Computed values

amorphous Nb0.7Si0.3O2.35 on InAlAs2 | r²SCAN (remark: a learned potential made the glass; this method failed its lab check) | mass density of the insulator: 3.338 g cm⁻³ | insulator ε_∞: 3.371
a-Ti₀.₉B₀.₁O₁.₁₉N₀.₅₁/GaN stack | r²SCAN (remark: a learned potential made the glass) | mass density of the insulator: 3.442 g cm⁻³ | insulator ε_∞: 5.868